DFT results

With r2SCAN, we obtain for a (10-10) slab of hexagonal Be (space group P63/mmc) (slab thickness 15.7 Å, relaxed 1×1 surface cell, interlayer spacing at the cut 1.31 Å) a work function φ of 4.52 eV. Experiment gives Be (hcp, P63/mmc) a work function of 4.98 eV.
Calculations on the reaction MoCp2H2 → MoH(C5H5)2* + H* (MoCp2H2 = bis(cyclopentadienyl)dihydridomolybdenum) at a full inhibitor layer of butanethiol (bound by BuSH → C4H9S* + ½ H2; 5.9 per nm²), less one molecule per cell, on clean Mo(110) (in-plane cell area 1.54 nm², pressure of the gas 10 Pa) with transition-state theory on rev-vdW-DF2//r2SCAN+rVV10 (remark: not checked against measurements; assumes that the H is carried off; from a constrained structure, not a true saddle; the inhibitors move aside, over an unknown barrier; the top may be a constrained point on the way into the layer; with estimated vibrations) yield a lg(r_net / s⁻¹) per site, competing pathways excluded, T = 150 °C of -13.7, a lg(r_net / s⁻¹) per site, competing pathways excluded, T = 250 °C of -11.3 and a lg(r_net / s⁻¹) per site, competing pathways excluded, T = 350 °C of -9.7.